Simulation summary

According to r²SCAN+D3(BJ)-ATM, Mg2Zn2STe3 in No. 8 has a hole effective mass m_h* harmonically averaged over directions of 0.365 mₑ.
According to r²SCAN+rVV10, ScFBrI in No. 160 (remark: doubtful) has a hole effective mass m_h* harmonically averaged over directions of 0.605 mₑ.
At the sX-LDA level, YSc2InN4 in Cmmm (remark: doubtful) shows a hole effective mass m_h* harmonically averaged over directions of 0.712 mₑ.
At the SCAN+rVV10 level, NaBiSn2O6 in No. 44 shows a hole effective mass m_h* harmonically averaged over directions of 2.126 mₑ.
At the optB88-vdW level, InGaSSe in No. 160 shows a hole effective mass m_h* harmonically averaged over directions of 0.230 mₑ.
At the rSCAN level, RbCsSc2Te4 in No. 187 shows a hole effective mass m_h* harmonically averaged over directions of 0.371 mₑ.
According to r²SCAN+D3(BJ), ZrSn2S3Se3 in P3m1 has a hole effective mass m_h* harmonically averaged over directions of 0.289 mₑ.
At the PBEsol+D3(BJ) level, Al4PAs3 in No. 115 shows a hole effective mass m_h* harmonically averaged over directions of 0.287 mₑ, a G_H of 40.86 GPa, an E_VRH of 104.8 GPa, a c11 of 143.6 GPa and a c12 of 35.57 GPa.